{"compound": "CuAu-ordered GaAs0.5Sb0.5", "space_group": "P-4m2", "system": "tellurium substitutional on antimony, substitution level 1/8", "method": "DFT (PBE)", "remark": "doubtful", "substitution energy [eV]": 0.1}
{"compound": "Sn2GeSiO8", "space_group": "Cmmm", "system": "Al substituting for Sn, 1 in 4", "method": "DFT (r2SCAN)", "remark": "doubtful", "substitution energy [eV]": -2.2}
{"compound": "C", "system": "P substituting for C in a sheet, 1 in 54", "method": "SevenNet-0 (machine-learned potential)", "substitution energy [eV]": 1.9}
{"compound": "Hf1 S4 V1", "space_group": "P-3m1", "system": "niobium substitutional on hafnium, substitution level 1/4", "method": "PET-OMat-S (machine-learned potential)", "remark": "doubtful: it includes the strain energy of another functional's geometry", "substitution energy [eV]": 1.6}
{"compound": "La1 Se4 Y3", "space_group": "Pm-3m", "system": "strontium substitutional on lanthanum, substitution level 1/4", "method": "DFT-LDA", "substitution energy [eV]": 0.0}
{"compound": "Ag1 Al2 Cu2", "space_group": "R3m", "system": "gallium substitutional on aluminum (next to 3 Ag, 6 Al and 3 Cu), substitution level 1/14", "method": "DFT (PBE)", "substitution energy [eV]": 0.2}
{"compound": "Ga3 Mg2 O8 Sc1", "space_group": "Cm", "system": "germanium substitutional on gallium (site 3 of 3), substitution level 1/6", "method": "DFT (PBE)", "substitution energy [eV]": 2.0}
{"compound": "Ag1 Al5 Ta2", "space_group": "P4/mmm", "system": "lead substitutional on silver, substitution level 1/4", "method": "revPBE", "remark": "doubtful: it includes the strain energy of another functional's geometry", "substitution energy [eV]": 0.1}
{"compound": "Sb4Se3Te3", "space_group": "P-1", "system": "I substituting for Te (3-fold site), 1 in 9", "method": "DFT (PBEsol)", "substitution energy [eV]": 0.1}
{"compound": "Ga2 In1 P3", "space_group": "P3m1", "system": "tin substitutional on gallium (site 1 of 2), substitution level 1/8", "method": "WC", "remark": "doubtful: it includes the strain energy of another functional's geometry", "substitution energy [eV]": 1.3}
{"compound": "Al3 Cu1", "space_group": "C2/m", "system": "gallium substitutional on aluminum (next to 8 Al and 4 Cu), substitution level 1/27", "method": "RPBE", "remark": "doubtful: it includes the strain energy of another functional's geometry", "substitution energy [eV]": 0.2}
{"compound": "ordered Sc0.5In0.5N", "space_group": "Pmn21", "system": "sulfur substitutional on nitrogen (next to 1 In and 3 Sc), substitution level 1/16", "method": "DFT (r2SCAN)", "substitution energy [eV]": 0.6}
{"compound": "Bi1 I2 La1 O2", "system": "arsenic substitutional on bismuth in a sheet, substitution level 1/4", "method": "PBE+rVV10L", "remark": "doubtful: it includes the strain energy of another functional's geometry", "substitution energy [eV]": 1.0}
{"compound": "C2 Ge2 Si3 Ta1", "space_group": "Cm", "system": "antimony substitutional on silicon (site 1 of 3), substitution level 1/9", "method": "DFT (PBEsol)", "substitution energy [eV]": 2.2}
{"compound": "Ga4TeSe3", "space_group": "P3m1", "system": "Zn substituting for Ga (site 2 of 4), 1 in 16", "method": "PET-OMat-S+D3(BJ) (machine-learned potential)", "substitution energy [eV]": 0.5}
{"compound": "C1 Hf2 N2 Ti1", "space_group": "P-3m1", "system": "zirconium substitutional on titanium, substitution level 1/4", "method": "DFT (PBE)", "substitution energy [eV]": -0.2}
{"compound": "Mo7 N8 Ti1", "space_group": "P3m1", "system": "phosphorus substitutional on nitrogen (site 2 of 4), substitution level 1/16", "method": "PET-MAD-S 1.6 (machine-learned potential)", "substitution energy [eV]": 1.8}
{"compound": "CaCdGeP2", "space_group": "P63mc", "system": "Au substituting for Cd, 1 in 6", "method": "MACE-MPA-0 (machine-learned potential)", "substitution energy [eV]": 0.4}
{"compound": "ordered Mg0.875Zn0.125S", "space_group": "Cmmm", "system": "silver substitutional on magnesium (site 1 of 4), substitution level 1/21", "method": "DFT (PBEsol)", "substitution energy [eV]": 3.8}
{"compound": "C3 Hf3 N1 Zr1", "space_group": "R3m", "system": "boron substitutional on carbon (site 3 of 3), substitution level 1/12", "method": "AM05", "remark": "doubtful: it includes the strain energy of another functional's geometry", "substitution energy [eV]": 1.1}
{"compound": "Ag1 Al2 Cu1 O4", "space_group": "P-6m2", "system": "nitrogen substitutional on oxygen (next to 3 Al and 1 Cu), substitution level 1/16", "method": "DFT (PBE)", "substitution energy [eV]": 4.6}
{"compound": "Nb2CP MAX phase", "system": "molybdenum substitutional on niobium, substitution level 1/16", "method": "rSCAN", "remark": "doubtful: it includes the strain energy of another functional's geometry", "substitution energy [eV]": 1.3}
{"compound": "Nb", "system": "tungsten substitutional, substitution level 1/32", "method": "DFT (r2SCAN)", "substitution energy [eV]": -0.1}
{"compound": "Al1 Ga2 In1 S6", "space_group": "R3", "system": "zinc substitutional on gallium (site 1 of 2), substitution level 1/6", "method": "PBE+D3(BJ)", "remark": "doubtful: it includes the strain energy of another functional's geometry", "substitution energy [eV]": 1.1}